Within DFT-PBEsol, a single Sn adatom on uncoated InAs(110) (remark: the same calculation in r2SCAN+rVV10 missed its lab check on metal adatoms; the adatom is metastable, as it's lower once it enters or rearranges the surface) is found to have a ΔE_ads from the free atom (negative = exothermic) of -2.745 eV.